alpha-aluminum oxide, pair made of a substitutional carbon impurity at the oxygen site and a substitutional chlorine impurity at the oxygen site (C_O–Cl_O), charge 0, spin 1/2, about C1 symmetry, nucleus: Al with 5 O at 1.86 to 2.08 Å and 1 C at 1.90 Å, 1.9 Å from the atom with the most spin by HSE → ²⁷Al nuclear quadrupole coupling constant (NQCC) -15.3 MHz, η 0.27, atomic spin population (Voronoi partitioning) 0.018 electrons, atomic s spin population ρ_s (PAW sphere) -0.002 electrons, N_p↑ − N_p↓ in the atom's PAW sphere 0.002 electrons, d-projected spin magnetization within the atom's PAW sphere 0.006 electrons
wurtzite aluminum nitride in #186, pair made of a substitutional zinc impurity at the aluminum site and a substitutional zinc impurity at the aluminum site (Zn_Al–Zn_Al), charge +1, spin 3/2, about Cs symmetry, nucleus: Al with 4 N at 1.88 to 1.89 Å, 3.73 Å from the atom with the most spin, mean of 2 alike by DD-PBE0 on HSE06 geometries → ²⁷Al nuclear quadrupole coupling constant (NQCC) -2.28 MHz, atomic spin population (Voronoi partitioning) 0.001 electrons